First-principles data

crystal, space group, system, method, remark, result
2-atom Au cluster on the Mo(110) surface, -, lowest heaped or upright form, r2SCAN+rVV10, "the heaped form may be barely stable, or a saddle", "r_min(Au-Au) within the cluster 2.51 Å; shortest adsorbate–Mo(surface) distance 2.64 Å; Bader charge transfer from the cluster to the support (positive when the cluster loses electrons) -0.77 e; net Hirshfeld spin moment of the cluster 0.0 μB; cluster–support adhesion energy, E_adh (gas-phase cluster fixed in the adsorbed geometry as reference, positive for binding) 3.73 eV"
H-elimination step cyclo[C(CCH)CHCH(O)CHCH]* → cyclo[C(CC)CHCH(O)CHCH]* + H* on an Ru(10-11) slab, -, -, harmonic transition-state theory on optB88-vdW//rev-vdW-DF2, the same calculation in rev-vdW-DF2 missed its lab check on barriers, "log10 of the forward rate coefficient in s⁻¹ at 200 °C 6.2; log10 of the forward rate coefficient in s⁻¹ at 300 °C 7.4; log10 of the forward rate coefficient in s⁻¹ at 400 °C 8.3; log10 of the reverse rate constant in s⁻¹ at 300 °C, per site at unit coverages 6.1"
Se replacing Cu at the Σ5 [001](310) symmetrical tilt boundary of fcc Cu, -, "one Se atom per 0.20 nm² of boundary, pulled along its normal at 0 K with the lateral lattice held, 40-site bicrystal 3.6 Å across at its narrowest with boundaries 12 Å apart", DFT (r2SCAN), not checked against measurements; usually a few % past an instability, "ideal strength in tension, taken as the highest normal stress 11.4 GPa"
"hydroxylated monoclinic HfO2(-111) surface (2.3 terminal OH/nm², 2.3 bridging OH/nm²)", -, "Cl atom (bonded to Si; accepting an H bond from O) of intact adsorbed SiCl4, coverage 0.76 per nm²", HSE06 ΔSCF on r2SCAN+rVV10 geometries, "not checked against measurements; at best metastable, as a reacted form is lower", Cl 2p3/2 core-electron binding energy shift (ΔCEBE) relative to Cl bound to Si in an isolated SiCl4 molecule -2.51 eV
N vacancy in the near-interface region of a SiO2/Si3N4 heterostructure, -, "4.6 Å into the amorphous Si3N4 from interface 1, at a site bonded to 3 Si", hybrid DFT (HSE06), one site in one model; not converged with the cell's size; this method missed its lab check, "trap energy ET − EV for the +1/0 transition, with respect to the a-Si3N4 valence band 2.86 eV; EC − Et (+1/0, a-Si3N4) 1.59 eV; trap energy ET − EV for the +1/0 transition, with respect to the a-SiO2 valence band 5.27 eV; EC − Et (+1/0, a-SiO2) 2.20 eV"
otherwise uncovered silicon (001) surface with 2×1 periodicity, -, "reaction Ge2H5* → GeH2* + GeH3* (decomposition of an adsorbed fragment; the group's GeH3 moves to a surface Si atom that is bonded to its site, and its Ge atom bonds to a surface Si atom that is bonded to its site) at neighbouring atoms of two dimers in one row (Si-Ge2H5 and Si-H), 2.36 nm² cell", r2SCAN+rVV10, "not checked against measurements; a state with two lone dangling bonds may have a lower, spin-polarized form", energy of reaction -0.17 eV
gas-phase DEA reaction InCl(OH)2 + e⁻ → In(OH)2 + Cl⁻, -, -, B2GP-PLYP-D3(BJ)//ωB97X-D3(BJ), not checked against measurements, 0 K thermochemical limit for the reaction 0.20 eV
"H_i in a melt-quenched a-InGaZnO4 model, dT/dt = -3 K/ps during the quench", -, mean over O sites bonded to 2 In + 1 Ga + 1 Zn, DFT (r2SCAN), a learned potential made the glass; not checked against measurements, ΔE_site relative to the average oxygen site (charge +1) 0.06 eV
beta-silicon nitride, -, "Re_Si defect, net spin 0 μB at charge -1 and 1 μB at charge -2, in a metastable form at charge -1", DD-r2SCAN, one charge is never the lowest (negative U), generalised configuration coordinate offset ΔQ between the -1 and -2 charge states 2.38 amu^½ Å; largest atomic displacement between the -1 and -2 charge states 0.16 Å
amorphous In-Zn oxide (In:Zn = 1:2), -, "In atom (neighbours O at 2.07, 2.13, 2.14, 2.16 and 2.31 Å; nearest metal Zn at 3.04 Å; 4.37 Å from the defect) at an O vacancy (charge +1; the missing O was bonded to 3 Zn; nearest metals Zn at 1.7 Å, Zn at 1.8 Å, Zn at 2.1 Å, Zn at 2.9 Å and Zn at 3.2 Å)", LAK on r2SCAN geometries, not checked against measurements; a learned potential made the glass; it may ionize in a larger cell; the isotropic part lacks core polarization; this form is never the stable one in HSE06, ¹¹⁵In Fermi contact hyperfine coupling 58.8 MHz; ¹¹⁵In hyperfine coupling tensor principal component (smallest in magnitude) 57.7 MHz; principal hyperfine parameter Aii of ¹¹⁵In (second largest in magnitude) 58.2 MHz; largest-magnitude principal value of the ¹¹⁵In hyperfine tensor 60.4 MHz
Hf(NEtMe)4 adsorbed on α-quartz SiO2(0001) with 9.7 geminal silanols per nm², -, "coverage 0.70 per nm², intact", r2SCAN+rVV10, "at best metastable, as a reacted form is lower in r2SCAN+rVV10", energy cost of deforming the surface to its adsorbed geometry 0.01 eV; E(adsorbate in adsorbed geometry) − E(relaxed free adsorbate) 0.07 eV; ΔE_int of the deformed adsorbate and slab -0.90 eV; nonlocal dispersion component of E_ads -0.65 eV
gas-phase dissociative ionization e⁻ + AsMe2(NHMe) → AsMe(NHMe) + CH3⁺ + 2 e⁻, -, -, B2GP-PLYP-D3(BJ)//ωB97X-D3(BJ), not checked against measurements, 0 K thermochemical limit for the reaction 12.29 eV
"hydroxylated β-Ga2O3(010), with 5.8 terminal OH and 5.8 bridging OH per nm²", -, "C atom (in C2H5S; bonded to 3 H and C) of the adsorbed product of the step OH* + EtSH → SEt* + H2O, coverage 0.73 per nm²", PBEsol ΔSCF on r2SCAN+rVV10 geometries, "its lab check passed, but had no case like this; the product may have lower forms", "C 1s binding energy (referenced to the vacuum level of the adsorbate-free surface, calibrated to one measured line) 289.76 eV"
Si3N4 on polar Al0.25Ga0.75N surfaces, -, Si atom (bonded to 3 N at 1.76 to 1.82 Å; 1.6 Å from the defect's centre; 3.8 Å into the amorphous Si3N4 from the interface at the metal face (0001) of Al0.25Ga0.75N) at an N vacancy (charge -1; 3.4 Å into the amorphous Si3N4 from the interface at the metal face (0001) of Al0.25Ga0.75N) in a stack, hybrid DFT (HSE06), one small model of the interface, "silicon partial atomic charge (IAO scheme, ground state) 0.77 e"
gas-phase reaction Zr(iBu)4 → Zr(iBu)3 + iBu, -, -, a collision-limit estimate on ωB97M-V//PBE0-D3(BJ), not checked against measurements, log10 of an upper bound on the high-pressure rate constant in s⁻¹ at 200 °C -13.1; log10 of an upper bound on the high-pressure rate constant in s⁻¹ at 300 °C -7.2; log10 of an upper bound on the high-pressure rate constant in s⁻¹ at 400 °C -3.0
rutile TiO2 with 1 Al for Ti and 1 F for O in 8 formula units, -, "lowest arrangement found, (001) film at +2% biaxial strain, space group Cm, the ideal rutile cell's axes a ≤ b", DFT (LDA), the same calculation in PBEsol on the r2SCAN+rVV10 structure missed its lab check, ion-clamped dielectric constant in the a direction 6.16; high-frequency relative permittivity ε∞ in the b direction 6.16; electronic (ion-clamped) permittivity along c 7.40
abstraction reaction Zn(CH3)2 + OH → Zn(CH2)(CH3) + H2O in the gas phase, -, -, ωB97M-V//ωB97X-D3(BJ), -, enthalpy of reaction at 298 K -70.3 kJ mol⁻¹; ΔGr at 1 bar and 100 °C -75.2 kJ mol⁻¹; ΔGr at 1 bar and 200 °C -76.6 kJ mol⁻¹; ΔGr at 1 bar and 300 °C -78.0 kJ mol⁻¹; ΔGr at 1 bar and 400 °C -79.4 kJ mol⁻¹
bare C54-phase TiSi2(001), -, "surface Ti atom (bonded to 8 Si, and to C of the adsorbate; level with the adsorbate-free surface's top heavy atom) beside reacted GaEt3 (split into C4H10Ga (on Si and Ti) and C2H5 (on Si and Ti)), coverage 0.64 per nm²", r2SCAN+rVV10, "the thin slab distorts; the surface is metastable, as it has a lower form; other products may be lower", d_min(Ti–Si) 2.55 Å; length of the longest titanium–silicon bond 3.00 Å; Ti(surface)-C(adsorbate) bond distance 2.68 Å
wurtzite GaN, P63mc, "F on N's site next to Li on Ga's site, in its lowest form at each charge", DD-r2SCAN, not checked against measurements, "V_rel (q = +1, EF = VBM) 5.6 Å3; relaxation volume in charge state +1 with the Fermi level at the conduction band minimum 11.7 Å3; dΔE_f/dε for (001) in-plane biaxial strain (positive in tension), q = +1, εF = 0 at the VBM -176 meV/%; rate of change of the formation energy with uniaxial-stress tensile strain along [100], q = +1, Fermi energy at the valence band edge, lowest value over orientations -66 meV/%; maximum strain derivative of the defect formation energy over orientations, uniaxial tension along [100], charge state +1, Fermi level at the VBM -56 meV/%"
alpha-Al2O3, R-3c, interstitial As, G0W0@r2SCAN + r2SCAN relaxation energies, a lower state may be missing; the guest may have taken a host atom's site; an unsure finite-size correction; the host's gap may be too narrow; not converged with the cell's size; not checked against measurements, trap level Et − Ev (+3/+5) 2.53 eV
zinc-blende SiGe, F-43m, "Pd on Si's site, an ordered alloy, in its lowest form at each charge", DFT (r2SCAN), the same atoms are lower as another defect; the spin is unsure; not checked against measurements, "acceptor ionization energy (-1/0) 0.58 eV; d(ET − EV)/dp, 0/-1 level 2 meV/GPa; pressure coefficient of the (0/-1) transition level relative to the conduction band, as depth below the CBM -20 meV/GPa"
amorphous GaZnO_x (Ga/Zn = 1/5), -, "O atom (bonded to 4 Zn; 3.55 Å from the defect) at interstitial H (charge -1; as a hydroxyl; nearest metals Zn at 2.5 Å, Zn at 2.6 Å, Zn at 2.7 Å, Zn at 3.0 Å and Zn at 3.0 Å)", DFT (r2SCAN), "not checked against measurements; a learned potential made the glass; it may ionize in a larger cell; metals trap two of the electrons, and in HSE06 such forms are almost never as stable as charge +1; without the cell's charged background, about 0.2 eV higher per unit of positive charge; with the core hole its sign may differ", "O 1s binding energy shift in the initial-state approximation, relative to the O mean in the pristine film -0.03 eV; O 1s binding energy shift without final-state effects, relative to the same atom in the absence of the defect 0.18 eV"
aqueous cleavage of the Si-C bond of Si(OH)2-CH2 in the ring Si(OH)2CH2(SiH2CH2)2 (a cluster model of SiC or SiCO) by F⁻, -, "3 further explicit waters, etchant at 1 mol/L, associative path", ωB97M-V/C-PCM//B3LYP-D4, this method missed its lab check; the change with temperature is unreliable, common logarithm of the transition-state theory (TST) rate per bond per second in 1 molar etchant at 80 °C -9.0
"near-interface V_O, SiO2 on the polar faces of GaN", -, "0.7 Å into the amorphous SiO2 from interface 1, the Ga face, (0001), of GaN against SiO2, total charge 0, reaction: the O vacancy + H2 → 2 H on its cations", RPBE, one path at one site in one model; not checked against measurements, forward barrier height 0.34 eV; reverse barrier 1.46 eV; reaction energy -1.12 eV